First-principles data

When Tl3BS3 [P21/m] is calculated with r2SCAN meta-GGA, the crystallographic density Dx is 6.56 g/cm^3, the energy above the lowest-energy combination of other phases is -17 meV atom⁻¹ and the crystal binding energy relative to isolated atoms is 3.56 eV/atom.

When SrPt3Sb [I4mm] is calculated with r2SCAN meta-GGA, the crystallographic density Dx is 12.49 g/cm^3 and the D(EF) is 0.626 per eV per atom.

When Al5Zr19N24 [P3m1] is calculated with r2SCAN meta-GGA, the crystallographic density Dx is 6.47 g/cm^3, the crystal binding energy relative to isolated atoms is 6.85 eV/atom and the D(EF) is 0.26 per eV per atom.

We ran r2SCAN+rVV10 on Cs4PtH4 [P4/nmm] and found that its crystallographic density Dx is 3.15 g/cm^3, its energy above the lowest-energy combination of other phases is 16 meV atom⁻¹ and its crystal binding energy relative to isolated atoms is 2.42 eV/atom.

When BaMgScF7 [Amm2] is calculated with r2SCAN meta-GGA, the crystallographic density Dx is 4.14 g/cm^3, the energy above the lowest-energy combination of other phases is 54 meV atom⁻¹ and the crystal binding energy relative to isolated atoms is 5.48 eV/atom.

When IrSb2 [P21/c] is calculated with r2SCAN meta-GGA, the crystallographic density Dx is 10.72 g/cm^3, the energy above the lowest-energy combination of other phases is 25 meV atom⁻¹ and the crystal binding energy relative to isolated atoms is 4.48 eV/atom. In experiments on IrSb2 (P21/c), the density is 10.98 g/cm³ (300 K).

When Zr3Pt [Pm-3n] is calculated with r2SCAN+rVV10, the crystallographic density Dx is 9.76 g/cm^3, the energy above the lowest-energy combination of other phases is 24 meV atom⁻¹, the crystal binding energy relative to isolated atoms is 6.61 eV/atom and the D(EF) is 1.19 per eV per atom.

We ran r2SCAN+D4 on Lu2CI2 [P-3m1] and found that its crystallographic density Dx is 7.99 g/cm^3 and its energy above the lowest-energy combination of other phases is -56 meV atom⁻¹.

We ran r2SCAN+rVV10 on YInTe2 [R-3m] and found that its crystallographic density Dx is 5.73 g/cm^3, its energy above the lowest-energy combination of other phases is 19 meV atom⁻¹, its crystal binding energy relative to isolated atoms is 4.14 eV/atom and its D(EF) is 0.02 per eV per atom.

We ran r2SCAN meta-GGA on SmCuZnGe2 [P4/nmm] and found that its crystallographic density Dx is 7.85 g/cm^3, its energy above the lowest-energy combination of other phases is 43 meV atom⁻¹ and its D(EF) is 0.43 per eV per atom.

We ran r2SCAN meta-GGA on Rb3BaMgSn [P4/nmm] and found that its crystallographic density Dx is 2.38 g/cm^3 and its crystal binding energy relative to isolated atoms is 1.85 eV/atom.

When Ac2GeCl2 [P-3m1] is calculated with r2SCAN+rVV10, the crystallographic density Dx is 6.32 g/cm^3, the energy above the lowest-energy combination of other phases is -22 meV atom⁻¹ and the crystal binding energy relative to isolated atoms is 4.89 eV/atom.

We ran r2SCAN meta-GGA on Th2ZnSi3 [P-6m2] and found that its crystallographic density Dx is 8.17 g/cm^3, its energy above the lowest-energy combination of other phases is -6 meV atom⁻¹, its crystal binding energy relative to isolated atoms is 5.22 eV/atom and its D(EF) is 0.45 per eV per atom.

We ran r2SCAN meta-GGA on Pd3Bi2Se2 [C2/m] and found that its crystallographic density Dx is 9.52 g/cm^3, its energy above the lowest-energy combination of other phases is -1 meV atom⁻¹, its crystal binding energy relative to isolated atoms is 3.51 eV/atom and its D(EF) is 0.28 per eV per atom.

We ran r2SCAN meta-GGA on Pt4SiH2 [I4/mmm] and found that its crystallographic density Dx is 15.63 g/cm^3, its crystal binding energy relative to isolated atoms is 4.90 eV/atom and its D(EF) is 0.25 per eV per atom.

We ran r2SCAN meta-GGA on As3P [R3m] and found that its crystallographic density Dx is 4.63 g/cm^3, its crystal binding energy relative to isolated atoms is 2.95 eV/atom and its D(EF) is 0.13 per eV per atom.